Computed values

1. amorphous InGaZnO4 of low density (4.75 g/cm³), O atom (bonded to 2 In and 1 Ga at 1.86 to 2.14 Å), defect-free, quenched sample 8: r2SCAN with semicore states (remark: such values missed their lab check; a learned potential made the glass) quadrupole coupling C_Q of ¹⁷O 4.75 MHz
2. thermal ALD of RuSi on Ru/Si-terminated CsCl-type RuSi(110) from Ru(EtCp)2, then SiCl4, then H2, doses: 10 Pa for 2 s then 100 Pa for 10 s then 100 Pa for 10 s, with 5 s purges: a mean-field microkinetic model on optB88-vdW//rev-vdW-DF2 (worse than guessing on published processes) (remark: this model missed its lab check; growth from the precursor alone may be false; the model has no sink for the precursor's carbon, so any that stays limits growth; some by-products' volatility is assumed; no growth of RuSi; that may be false, as this functional puts deposition too far uphill; not yet steady) net Ru growth per cycle (100 °C) 0.00 atoms/nm², net Si growth per cycle (100 °C) 0.024 atoms/nm²
3. gaseous FeO(OH)⁺, quintet, cation of: hydroxooxoiron: B2GP-PLYP-D3(BJ)//ωB97X-D3(BJ) (remark: the triplet is spin-contaminated, so the true gap may differ much; spin-contaminated; an electronic state is unsure) electronic energy of the triplet relative to the quintet 0.19 eV
4. NbBe2 (space group Fd-3m), structure optimized with r2SCAN: r2SCAN + SOC + Boltzmann transport with a constant relaxation time (remark: the same calculation in r2SCAN missed its lab check on Hall coefficients for a constant mean free path) ordinary weak-field Hall coefficient at 295 K (negative if electron-like) 2.52 ×10⁻¹⁰ m³/C
5. gas-phase ion-pair formation e⁻ + GeMe3(vinyl) → GeMe3⁺ + C2H3⁻ + e⁻: ωB97M-V//ωB97X-D3(BJ) (remark: not checked against measurements) thermochemical threshold energy at 0 K 9.31 eV
6. one Cu atom on free-standing monolayer h-BN with a four-atom hole (one N and its three neighbours) whose 6 rim atoms are replaced by O: RPBE on r2SCAN+rVV10 geometries (remark: not checked against measurements) barrier to pass through the sheet from where it lands 0.72 eV
7. conversion of adsorbed TiCl4 and adsorbed AlI2 into adsorbed AlClI2 and adsorbed TiCl3 on Al-terminated Al3Ti(110): harmonic transition-state theory on rev-vdW-DF2 (remark: this method missed its lab check on barriers; the saddle has no imaginary mode on a rigid slab; the program warned about an electronic state) log10 of the forward rate constant in s⁻¹ (200 °C, per site at unit coverages) 8.1, log10 of the forward rate constant in s⁻¹ (300 °C, per site at unit coverages) 9.0, log10 of the forward rate constant in s⁻¹ (400 °C, per site at unit coverages) 9.6, log10 of the backward rate constant in s⁻¹ (300 °C, per site at unit coverages) 10.8
8. gas-phase EI fragmentation pathway TaHF + e⁻ → TaH + F⁺ + 2e⁻: PBE0-D3(BJ)//ωB97X-D3(BJ) (remark: not checked against measurements; includes a large, rough spin-orbit shift; a ground state's spin is unsure) thermochemical threshold energy at 0 K 23.91 eV
9. gaseous Co(tmeda)Cl2, 10 Pa in 100 Pa of N2, tmeda: tetramethylethylenediamine: unimolecular rate theory on ωB97M-V//PBE0-D3(BJ) (remark: this method missed its lab check on main-group rates; unsure, as CCSD(T) disagrees) log10 of an upper bound on the total one-step unimolecular decomposition rate in s⁻¹ (100 °C) -11.1, log10 of an upper bound on the total one-step unimolecular decomposition rate in s⁻¹ (200 °C) -4.8, log10 of an upper bound on the total one-step unimolecular decomposition rate in s⁻¹ (300 °C) -0.8, log10 of an upper bound on the total one-step unimolecular decomposition rate in s⁻¹ (400 °C) 2.1, temperature at which an upper bound on the total one-step unimolecular decomposition rate reaches 0.01 s⁻¹ 265 °C
10. intermediate of the gas-phase ligand exchange RuCp2 + Al(CH3)3 → Ru(CH3)Cp + Al(CH3)2Cp, total spin 0, having both the existing and the new bonds: ωB97X-D3(BJ) Ru-C distance (bond that the reaction breaks) 2.31 Å, Ru-C Mayer bond order (bond that the reaction breaks) 0.93, Al-C distance (bond that the reaction breaks) 2.10 Å, Al-C Mayer bond order (bond that the reaction breaks) 0.61, Ru-C distance (bond that the reaction forms) 2.23 Å, Ru-C Mayer bond order (bond that the reaction forms) 0.53
11. a-InZnO (In:Zn = 1:3), O atom (neighbours Zn at 1.96 Å (which has 4 O), Zn at 1.98 Å (4 O), Zn at 2.00 Å (4 O), Zn at 2.00 Å (4 O)), sample 4, generated by quenching, no defect introduced, smeared by 1 eV, energy axis anchored to the peak position measured for ZnO: r2SCAN with half a core hole (remark: such values missed their lab check; a learned potential made the glass) onset of the O K-edge absorption (where the cross-section reaches 0.25 Mb) 532.17 eV, centroid of the O K-edge absorption (over 528 to 548 eV) 538.82 eV, peak energy of the O K-edge absorption (1st of 4 peaks) 535.2 eV, peak energy of the O K-edge absorption (2nd of 4 peaks) 537.1 eV, peak energy of the O K-edge absorption (3rd of 4 peaks) 543.3 eV, peak energy of the O K-edge absorption (4th of 4 peaks) 546.7 eV
12. interstitial F at the Σ3 (112)[1-10] symmetric tilt grain boundary in L12 Al3Sc, A = 1.64 nm² per solute: r²SCAN (remark: not checked against measurements) segregation energy from an interstitial site in bulk Al3Sc (negative if bound) (most stable site) -1.14 eV